{"compound": "PtRh", "space_group": "P4/mmm, no. 123", "method": "r²SCAN", "shear modulus [GPa]": 115, "Young's modulus [GPa]": 303, "Poisson ratio": 0.32, "density [g/cm³]": 17.1, "hydrostatic bulk modulus [GPa]": 279, "universal anisotropy index": 0.20}